Calculated properties

With r²SCAN, we obtain for a substitutional S impurity at the O site (2-fold site) in K₂H₆CoP₂O₈ (C2/m, no. 12) (substitution level 1/16) an energy of substitution of 2.8 eV.

With BEEF-vdW, we obtain for a substitutional Na impurity at the Li site in Rb₂LiCdF₆ (Fm-3m, no. 225) (substitution level 1/4) (remark: doubtful: it includes the strain energy of another functional's geometry) an energy of substitution of 0.2 eV.

With HSE, we obtain for a substitutional Si impurity at the Sn site in SnGe₁₁ (R3, no. 146) (substitution level 1/4) an energy of substitution of -0.1 eV.

With GGA-PBEsol, we obtain for Ge substituting for P (site 1 of 3) in In3Ga2P5 (C2) (1 in 15) an energy of substitution of 1.5 eV.

Calculations on a substitutional La impurity at the Y site in double perovskite Ba₂YSbO₆ (Fm-3m, no. 225) (substitution level 1/4) with r²SCAN yield an energy of substitution of 1.2 eV.

With PET-OMat-S (machine-learned potential), we obtain for a substitutional Sb impurity at the S site (3-fold site) in LaCuS₂ (P2₁/c, no. 14) (substitution level 1/16) an energy of substitution of 2.2 eV.

With PET-OMAD-S (machine-learned potential), we obtain for Bi substituting for Ge in CdSnGeO4 (Pmc21) (1 in 4) an energy of substitution of 0.2 eV.

Calculations on a substitutional Ga impurity at the In site (site 7 of 7) in In₇P₂As₄Sb (Cm, no. 8) (substitution level 1/21) with HSE (remark: doubtful: it includes the strain energy of another functional's geometry) yield an energy of substitution of -0.1 eV.

Calculations on Ga substituting for As (site 1 of 3) in La2RhCo3As4 (C222) (1 in 12) with GGA-PBEsol yield an energy of substitution of 0.8 eV.

With GGA-PBEsol, we obtain for a substitutional Cu impurity at the Pt site (site 1 of 4) in La₃YPt₈ (Cm, no. 8) (substitution level 1/24) an energy of substitution of 1.1 eV.

With N12, we obtain for a substitutional Pb impurity at the As site in La₄SnAsS₂ (P2/m, no. 10) (substitution level 1/4) (remark: doubtful: it includes the strain energy of another functional's geometry) an energy of substitution of 2.4 eV.

With HSE, we obtain for a substitutional Nb impurity at the Ta site in Ti₃TaIn₂ (P4/mmm, no. 123) (substitution level 1/4) an energy of substitution of -0.1 eV.

Calculations on a substitutional In impurity at the Sn site (site 1 of 2) in YRu₄Sn₆ (I-42m, no. 121) (substitution level 1/18) with r2SCAN+D3(BJ) yield an energy of substitution of 0.8 eV.

With HSE, we obtain for a substitutional Br impurity at the As site in chalcopyrite zinc silicon arsenide (substitution level 1/16) (remark: doubtful: it includes the strain energy of another functional's geometry) an energy of substitution of 1.8 eV.

Calculations on a substitutional Cd impurity at the Al site (12-fold site) in G-phase Ti₆Ni₇Al₁₆ (substitution level 1/16) with r2SCAN+rVV10 yield an energy of substitution of 1.8 eV.

Calculations on a substitutional Sr impurity at the Ta site in wolframite-type gallium tantalate (substitution level 1/4) with r2SCAN+D3(BJ) yield an energy of substitution of 7.3 eV.

Calculations on a substitutional Pb impurity at the Al site (site 2 of 3) in TiCu₆Al₆ (C2/m, no. 12) (substitution level 1/12) with mBEEF (remark: doubtful: it includes the strain energy of another functional's geometry) yield an energy of substitution of 1.9 eV.

With HSE, we obtain for Si substituting for C in Sr2IrAuC (P4/mmm) (1 in 6) an energy of substitution of 0.9 eV.

With r2SCAN+SOC, we obtain for Ga substituting for Zn (next to 3 S and 1 Se) in Zn3S2Se (P63mc) (1 in 24) (remark: doubtful) an energy of substitution of 1.7 eV.

Calculations on Ag substituting for Cu in V2PdCu (P4/mmm) (1 in 8) with PET-OMAD-S (machine-learned potential) yield an energy of substitution of 0.9 eV.

With DFT-LDA, we obtain for a substitutional Sb impurity at the S site (site 1 of 3) in In₅Ga₃Se₅S₃ (P3m1, no. 156) (substitution level 1/9) (remark: doubtful: it includes the strain energy of another functional's geometry) an energy of substitution of 1.5 eV.

With WC, we obtain for a substitutional Al impurity at the Sn site (site 1 of 2) in Ba₂AuSn₃ (Fmmm, no. 69) (substitution level 1/12) (remark: doubtful: it includes the strain energy of another functional's geometry) an energy of substitution of 0.2 eV.

With MACE-MPA-0 (machine-learned potential), we obtain for Sb substituting for Se (site 2 of 2) in W3Se2Te4 (P3m1) (1 in 8) (remark: doubtful: it includes the strain energy of another functional's geometry) an energy of substitution of 1.8 eV.

Calculations on a substitutional Ge impurity at the As site (site 3 of 4) in InAl₄PAs₄ (R3m, no. 160) (substitution level 1/16) with PET-OMat-S (machine-learned potential) yield an energy of substitution of 1.5 eV.